DFT results

Calculations on BiAsSe (Pnma) (at 300 K) with r2SCAN+rVV10 yield a wavenumber below which modes carry 50% of the heat in a polycrystal with 100 nm grains of 55 cm-1 and a wavenumber below which modes carry 90% of the heat in a polycrystal with 100 nm grains of 207 cm-1.

With DFT (r2SCAN), we obtain for CaMg₂AsP (P3m1) (T = 600 K) a wavenumber below which modes carry 50% of the heat in a polycrystal with 100 nm grains of 90 cm-1 and a wavenumber below which modes carry 90% of the heat in a polycrystal with 100 nm grains of 180 cm-1.

With DFT (r2SCAN), we obtain for half-Heusler NbRuSb (F4̄3m) (T = 600 K) a wavenumber below which modes carry 50% of the heat in a polycrystal with 100 nm grains of 104 cm-1 and a wavenumber below which modes carry 90% of the heat in a polycrystal with 100 nm grains of 196 cm-1.

Calculations on ScTaO₄ (Pnc2) (T = 600 K) with DFT (r2SCAN) yield a wavenumber below which modes carry 50% of the heat in a polycrystal with 100 nm grains of 81 cm-1 and a wavenumber below which modes carry 90% of the heat in a polycrystal with 100 nm grains of 277 cm-1.

With DFT (r2SCAN), we obtain for Ba₂MgF₆ (P3̄m1) (T = 300 K) a wavenumber below which modes carry 50% of the heat in a polycrystal with 100 nm grains of 86 cm-1 and a wavenumber below which modes carry 90% of the heat in a polycrystal with 100 nm grains of 317 cm-1.

With DFT (r2SCAN), we obtain for SrCaCuO3 (C2/m) (at 300 K) a wavenumber below which modes carry 50% of the heat in a polycrystal with 100 nm grains of 99 cm-1 and a wavenumber below which modes carry 90% of the heat in a polycrystal with 100 nm grains of 272 cm-1.

Calculations on Hg₂GeSiAs₄ (I4̄) (T = 300 K) with r2SCAN+rVV10 yield a wavenumber below which modes carry 50% of the heat in a polycrystal with 100 nm grains of 43 cm-1 and a wavenumber below which modes carry 90% of the heat in a polycrystal with 100 nm grains of 111 cm-1.

Calculations on Sc2Se3 (C2/c) (at 300 K) with DFT (r2SCAN) yield a wavenumber below which modes carry 50% of the heat in a polycrystal with 100 nm grains of 62 cm-1 and a wavenumber below which modes carry 90% of the heat in a polycrystal with 100 nm grains of 165 cm-1.

With DFT (r2SCAN), we obtain for Sm₂ZrS₅ (Pnma) (T = 600 K) a wavenumber below which modes carry 50% of the heat in a polycrystal with 100 nm grains of 52 cm-1 and a wavenumber below which modes carry 90% of the heat in a polycrystal with 100 nm grains of 144 cm-1.

With DFT (r2SCAN), we obtain for MgZrO₃ (R3c) (T = 300 K) a wavenumber below which modes carry 50% of the heat in a polycrystal with 100 nm grains of 106 cm-1 and a wavenumber below which modes carry 90% of the heat in a polycrystal with 100 nm grains of 307 cm-1.

With DFT (r2SCAN), we obtain for LiBeN (P2₁/c) (T = 300 K) a wavenumber below which modes carry 50% of the heat in a polycrystal with 100 nm grains of 180 cm-1 and a wavenumber below which modes carry 90% of the heat in a polycrystal with 100 nm grains of 493 cm-1.

With r2SCAN+rVV10, we obtain for GaSe (C2/m) (at 600 K) a wavenumber below which modes carry 50% of the heat in a polycrystal with 100 nm grains of 51 cm-1 and a wavenumber below which modes carry 90% of the heat in a polycrystal with 100 nm grains of 101 cm-1.